First-principles data

According to MACE-MPA-0 (machine-learned potential), YLu2AlN (P4/mmm) has a formation energy referenced to the Pm-3m phases of Y3AlN and Lu3AlN of 4.505 meV/atom.